compound, symmetry, functional, result
Mn2RuSn, No. 59, r²SCAN, heat of formation -0.07 eV/atom
Sc2Ga3N5, No. 194, r²SCAN, volumetric mass density 5.14 g cm⁻³; E_hull (compound itself excluded from the hull) 281 meV atom⁻¹; E_coh per atom 5.03 eV/atom